Calculated properties

trigonal W2C in P-31m, substitutional manganese impurity at the tungsten site (Mn_W) | r²SCAN | net Bader charge of manganese: 0.87 e | local magnetic moment on Mn: 3.26 μ_B | relaxation volume ΔV_rel: -1.4 Å^3 | d_min(Mn-C): 2.05 Å